Formula & Symmetry & System & Theory & Result & experiment \\
\hline
MgFeSi(PO₄)₃ & R3c & - & r2SCAN+U & maximum local magnetic moment 3.95 μ_B; saturation magnetisation μ_0M_s 0.00 T; lowest energy among non-FM spin configurations, referenced to FM -19 meV per magnetic atom & - \\
Fe₂AlS₄ & Fd3̄m & - & DFT (r2SCAN) & E_f -0.73 eV per atom & - \\
HfOS & Pnma & - & r2SCAN+rVV10 & E_f -2.73 eV per atom & - \\
GaIrSe3 & R3m & - & r2SCAN+rVV10 & density ρ 7.56 g/cm³; signed distance to the hull of all other phases (positive above) 35 meV/atom; E_coh 4.25 eV per atom & - \\
hexagonal diamond Si & P6₃/mmc & - & DFT (r2SCAN) & theoretical band gap 0.61 eV & optical gap 1.2 eV (4H, single crystal) \\
perovskite BiRhO₃ & - & - & DFT (r2SCAN) & density ρ 9.81 g/cm³; signed distance to the hull of all other phases (positive above) 25 meV/atom; E_coh 4.30 eV per atom & - \\
Ca₂Ru₂O₇ & Ima2 & - & r2SCAN, with HSE06's ε∞ & static dielectric constant ε0 36.6 & - \\
corundum-type Ga₂O₃ & - & temperature: 300, bands: hse06, carriers: electrons, doping: 19 & r2SCAN's bands fitted to HSE06's (with spin-orbit coupling) & E_CBM − E_VBM of the bands used (HSE06+SOC) 4.62 eV & - \\
MgWMo2N6 & R3m & - & DFT (r2SCAN) & incompressibility 312 GPa & - \\
SrMgZnN₂ & P3m1 & - & DFT (r2SCAN) & mean atomic volume 13.8 A^3/atom & - \\
V₃SbO₁₀ & Pc & - & r2SCAN+rVV10 & theoretical band gap 1.95 eV & - \\
BeSnP2 & I-42d & - & DD-r2SCANH with spin-orbit coupling & theoretical band gap 1.65 eV & - \\
(100) Cs₂HgCdF₆ surface & Fm3̄m & another termination & DFT-PBEsol & surface energy per unit area 0.41 J/m2 & - \\
GaAlP2 & P63mc & - & G0W0@r2SCAN, before the exciton & theoretical G₀W₀ quasiparticle gap (excitonic effects neglected) 2.73 eV & - \\
Al₇O₃N₅ & R3m & - & DFT (r2SCAN) & mean atomic volume 9.9 A^3/atom & - \\
NiCr₂O₇ & P2₁ & - & r2SCAN+U & mean atomic volume 14.9 A^3/atom & - \\